| formula | system | method | remark | ground-state partial charge on Al from Bader analysis [e] | q_Bader(Al) with the core hole (hole charge included) [e] |
|---|---|---|---|---|---|
| amorphous Al2O3 with 7.2 OH per nm² | surface Al atom (bonded to 5 O, and to O of the adsorbate; 1.9 Å below the adsorbate-free surface's top heavy atom) beside intact adsorbed SiMe3(OEt), coverage 0.90 per nm² | r2SCAN on r2SCAN+rVV10 geometries | one small patch, and a learned potential made the glass; the surface is metastable, as it has a lower form | 2.52 | 2.97 |